We ran r2SCAN on InAl3N4 in P63mc and found that its ΔEf is -1.21 eV/atom.